compound; space group; system; theory; remark; magnetization M [μ_B/atom]; measured
Ni3Fe; P63/mmc, No. 194; -; r²SCAN; -; 1.31; Ni3Fe (Cu3Au type, Pm-3m): saturation moment per atom 1.2 μB (0 K, ordered state)
cubic FeBiO3; -; -; LAK; not the ground state; 0.00; FeBiO3 (perovskite): saturation moment per atom 0.01 μB (in a saturating field, 5 K, weak ferromagnetism of canted antiferromagnet, epitaxial film, SQUID magnetometry)
CoAuAgSn2; P3m1, No. 156; ferromagnetic (10-11) sheets with alternating magnetization; r²SCAN; -; 0.00; -
CsMnFeO6; P312, No. 149; -; MS0; -; 0.44; -
Mn2CoSi; I4/mmm; -; r²SCAN; doubtful; 0.75; -
Ta2Ag9Ni; P4/mmm; -; GGA-PBEsol; -; 0.21; -
NiTa2Cl12; P-1, No. 2; uniaxial [100] strain of -3.6%, laterally clamped; HSE; -; 0.13; -
Sr2CoZnO2S2; P3m1, No. 156; -; LDA+U; -; 0.38; -
Mn2FePt9; P-3m1, No. 164; -; rVV10; -; 1.09; -
FeIrNiGa; F-43m, No. 216; -; HSE; -; 1.38; -
SrMnZnP; P4/nmm, No. 129; -; HISS; -; 1.18; -
Fe3Mn2Ni; C2/m; at 9 GPa; AM05; -; 0.07; -
Fe4Ge; I4/m; spins up-up-down; HSE; -; 0.68; -
Mn2IrCo2CuAl2; P-4m2; P-4m2 order with 100% unlike pairs; r²SCAN; -; 1.19; -
Pr2O2S; P-3m1, No. 164; biaxially strained by +1% in the (11-20) plane; GGA-PBEsol; -; 0.80; -
HfMnCoRh; F-43m, No. 216; under uniaxial strain of +0.5% in the [001] direction; GGA-PBEsol; -; 1.22; -
fcc Ni; -; +1.5% equibiaxial strain in (110), other strain components zero; PBEsol+SOC; -; 0.62; unstrained Ni (Fm-3m): saturation moment per atom 0.6 μB (bulk)
FeRhPdMn; I-4m2, No. 119; 3 GPa; r²SCAN; doubtful: it relaxed to a cell whose proportions differ from the given one's by over 8%; 0.10; -
LiCrTe2; R-3m, No. 166; -; r²SCAN; -; 0.75; -
MnHgF2; C2/m, No. 12; biaxially strained by +3% in the (001) plane; GGA-PBEsol; -; 0.00; -
Na3NiO2; P42/mnm; -; GGA-PBEsol; -; 0.17; -
Co4In3Ge; P4/mmm; at 10 GPa; HSE; -; 0.47; -
Hf2Mn3Fe; R-3m, No. 166; biaxially strained by +2.25% in the (10-10) plane; GGA-PBEsol; -; 0.53; -
CoPtPdNi5; P4/mmm; +1% uniaxial strain along [110]; r²SCAN; -; 0.76; -
CoGaGe; P4/nmm, No. 129; biaxially strained by -2.4% in the (001) plane; DFT-LDA; doubtful: the smearing may have much effect on the result; 0.00; -
Mn5Si2; C2/m, No. 12; -; GGA-PBEsol; -; 0.26; -
SmSnO; P4/nmm, No. 129; -; HSE12s; -; 1.68; -
TiV3Pb2Ge2; P3m1, No. 156; -; GGA-PBEsol; -; 0.03; -
AgCo5Al6; Cmmm, No. 65; -; GGA-PBEsol; -; 0.18; -
MnSe; Cmcm, No. 63; keeping the TiSe lattice; DFT-LDA; -; 1.93; -
Mn2Co3Al; Cmmm, No. 65; uniaxial [001] strain of +1%, laterally clamped; GGA-PBEsol; -; 1.34; -
HCoOCl; P63mc; spins up-down-up-down; r²SCAN; -; 0.00; -